DFT results

With B2GP-PLYP-D3(BJ)//ωB97X-D3(BJ), we obtain for the gas-phase dissociative electron attachment e⁻ + IrF2Cl2 → IrFCl2 + F⁻ (remark: not checked against measurements) a thermochemical threshold energy at 0 K of -0.04 eV.

With r2SCAN on HSE06 geometries, we obtain for a defect pair of interstitial H and F at the O position in monoclinic ZrO2 (charge +1, spin 1/2, on the O site with 3 Zr at a mean 2.09 Å, about C1 symmetry, nucleus: Zr with 7 O at 2.07 to 2.31 Å, 3.31 Å from the atom with the most spin) (remark: this charge is never the stable one) a net spin on the atom (in its Voronoi cell) of 0.059 electrons.

With PBE0-D3(BJ)//ωB97X-D3(BJ), we obtain for the gas-phase dissociative ionization e⁻ + Htfac → tfac⁺ (rearranged) + H + 2 e⁻ (parent molecule: trifluoroacetylacetone (enol), tfac: the neutral radical of the trifluoroacetylacetonato ligand) a thermochemical threshold energy at 0 K of 12.92 eV.

Calculations on the reaction Rh(acac)(CO)2* → Rh(CH3C(O)CHC(CH2)O)(CO)2* + H* on Rh(111) precovered with 3.8 NH per nm² (1.57 nm² cell, acac: acetylacetonate) with optB88-vdW//rev-vdW-DF2 (remark: the same calculation in rev-vdW-DF2 missed its lab check on clean surfaces' barriers) yield an activation barrier from the adsorbed reactant of 0.51 eV, an energy of the transition state relative to the gas-phase reactant of -2.41 eV and an energy of the transition state less that on the clean surface, both relative to the gas of 0.44 eV.

With PBEsol ΔSCF on r2SCAN+rVV10 geometries, we obtain for a C atom (bonded to 2 H, C and Al, and to Zn of the surface) of intact adsorbed AlEt3 on clean amorphous InGaZnO4 (adsorption density 0.86 nm⁻²) (remark: not checked against measurements; one small patch, and a learned potential made the glass; at best metastable, as a reacted form is lower) a core-level C 1s binding-energy shift (relative to C bonded to 2 H, C and Al in gaseous AlEt3) of 0.73 eV.

With RPBE on r2SCAN+rVV10 geometries, we obtain for Ru adatom on suspended single-layer 1H-MoS2 with a single Re_Mo substitution (remark: the same calculation in r2SCAN+rVV10 missed its lab check) a binding energy (at its deepest site, against the free atom, positive if bound) of 3.15 eV, an energy relative to the free atom (at the transition state for passing through) of 0.27 eV, an energy relative to an adatom on the pristine sheet (at its deepest site) of -0.89 eV and an energy relative to an adatom on the pristine sheet (at the transition state for passing through) of 2.53 eV.

With PBE0-D3(BJ)//ωB97X-D3(BJ), we obtain for the gas-phase ion-pair formation e⁻ + WBr2 → WBr⁺ + Br⁻ + e⁻ (remark: not checked against measurements) a thermochemical threshold energy at 0 K of 8.46 eV.

Calculations on the recoil ejection of SiH from the surface of Si(100)-(2×1), with one H on each dimer atom (kick 25° from the outward normal at a random open azimuth to the group SiH as a whole, which has 3 Si-Si bonds to the surface and whose Si lies 1.39 Å below the highest atom, 1.18 nm² cell at 0 K, one trajectory after a recoil of 9.44 eV) with r2SCAN molecular dynamics yield a gain in potential energy (at 8.13 fs) of 1.33 eV, a gain in potential energy (at 15.65 fs) of 3.35 eV, a gain in potential energy (at 26.82 fs) of 5.48 eV, a gain in potential energy (at 39.85 fs) of 6.11 eV, a gain in potential energy (at 60.15 fs) of 7.02 eV and a gain in potential energy (at 88.4 fs) of 7.93 eV.

Calculations on the gas-phase reaction Zr(NMe2)3(NEtMe) → Zr(NMe2)2(NEtMe) + NMe2 with a collision-limit estimate on PBE0-D3(BJ) (remark: not checked against measurements) yield a log10 of an upper bound on the high-pressure rate constant in s⁻¹ (200 °C) of -18.9, a log10 of an upper bound on the high-pressure rate constant in s⁻¹ (300 °C) of -12.1 and a log10 of an upper bound on the high-pressure rate constant in s⁻¹ (400 °C) of -7.3.

Calculations on a Zn atom (bonded to 4 O at 1.84 to 2.26 Å) in amorphous 1:1:2 indium-gallium-zinc oxide (pristine structure from quench run 2) with HSE06 on r2SCAN geometries (remark: such values missed their lab check; a learned potential made the glass) yield a quadrupole coupling C_Q of ⁶⁷Zn of -42.3 MHz.

With PBEsol ΔSCF on r2SCAN+rVV10 geometries, we obtain for a C atom (bonded to 3 H and C) of intact adsorbed EtOH on pristine NiAl(110) (adsorption density 1.08 nm⁻²) (remark: its lab check passed, but had no case like this; the hole is probably overscreened in this small cell) a core-level C 1s binding energy (from the Fermi level, calibrated to one measured line) of 285.54 eV.

With LAK on r2SCAN geometries, we obtain for a Ga atom (bonded to 5 O; 2.21 Å from the defect) at interstitial H (charge -1; as H on metal; nearest metals Ga at 1.5 Å, Ga at 2.2 Å, Ga at 2.8 Å, Ga at 3.1 Å and Ga at 3.7 Å) in In-Ga-O in the amorphous phase (In:Ga at. ratio 1:2) (remark: such values missed their lab check; a learned potential made the glass; usually not the lowest form at this charge; includes a lasting rearrangement of the glass) a quadrupole coupling C_Q of ⁷¹Ga of -24.0 MHz.

With PBEsol, we obtain for Li on Ta's site in θ-TaN (P-6m2) (remark: not checked against measurements) a relaxation volume of -2.4 Å³, a local moment on the solute of 0.0 μB, a change in the total moment from the defect of 0.0 μB, a slope of the formation energy with tensile biaxial strain in the (001) plane of -29 meV/% and a slope of the formation energy with tensile strain under uniaxial stress along [100] of -10 meV/%.

With HSE06 ΔSCF on r2SCAN geometries, we obtain for the nearest metal to an H on metal at interstitial H (charge -1) in In-Ga-O in the amorphous phase (In:Ga at. ratio 2:1) (remark: not checked against measurements; a learned potential made the glass; some sites include a lasting rearrangement of the glass; most sites probably have a lower form) a scatter (1σ) of the core-level In 3d binding-energy shift (over 6 sites where that is In) of 0.42 eV.

Calculations on the APB on (110) in cubic BN (F-43m, #216) (after a lateral shift from the ideal structure) with HSE06 on r2SCAN geometries (remark: not checked against measurements) yield a fault energy of 6112 mJ/m².

With HSE06, we obtain for Nb on Hf's site in HfO2 (Pca21) (with the pure elements as reservoirs) (remark: a hybrid suits this metal reservoir poorly; not checked against measurements) a formation energy with Fermi level in mid gap of 2.56 eV, a most stable charge with Fermi level in mid gap of 1 e, a formation energy with Fermi level at valence band top (charge +1) of -0.47 eV, a formation energy with Fermi level at valence band top (charge 0) of 3.37 eV, a formation energy with Fermi level at valence band top (charge -1) of 7.82 eV and a formation energy with Fermi level at valence band top (charge -4) of 24.38 eV.